First-principles data

Calculations on Na2MgF4 (Fd-3m) with HSE06 yield a calculated direct gap Eg^dir of 8.64 eV. With r²SCAN, we obtain for LiRhPtAs (P4/nmm) a volume of 14 Å³/atom.